compound & system & functional & remark & result \\
\hline
gas-phase EI fragmentation WCl$_3$(OH) + e⁻ → [WCl$_2$(OH)]⁺ + Cl + 2e⁻ & - & ωB97M-V//ωB97X-D3(BJ) & not checked against measurements; a ground state's spin is unsure & thermochemical threshold energy at 0 K 11.47 eV \\
4H-carborundum & interstitial silicon, 4H polytype, charge +3, spin 1/2, about C3v symmetry & HSE06 & this charge is never the stable one & net spin on all the C atoms 0.40 electrons; net spin on all the Si atoms 0.60 electrons \\